DFT results

| Formula | Symmetry | Method | Result |
|---|---|---|---|
| Cu₂GaTe₂Se | Cc | r2SCAN+rVV10 | density of states at the Fermi level with spin-orbit coupling 0.39 per eV per atom |
| TaMn₄Rh | F4̄3m | r²SCAN | density of states at the Fermi level with spin-orbit coupling 0.56 per eV per atom; cohesive energy with SOC 4.34 eV/atom |
| Y₈GeSb₄Se₃ | R3̄m | r2SCAN+rVV10 | density of states at the Fermi level with spin-orbit coupling 0.24 per eV per atom |
| La₂Ir₃AgGa₄ | P4̄m2 | r²SCAN | density of states at the Fermi level with spin-orbit coupling 0.74 per eV per atom |
| Hf₃Nb₂In₃ | Immm | r²SCAN | density of states at the Fermi level with spin-orbit coupling 0.71 per eV per atom |
| Mn₇PtN₂ | P4/mmm | r²SCAN | density of states at the Fermi level with spin-orbit coupling 0.50 per eV per atom; cohesive energy with SOC 4.21 eV/atom |
| Tl₂InUTe₄ | P2/m | r2SCAN+rVV10 | density of states at the Fermi level with spin-orbit coupling 0.31 per eV per atom |
| Ni₁₄PtGe | Amm2 | r²SCAN | density of states at the Fermi level with spin-orbit coupling 1.05 per eV per atom |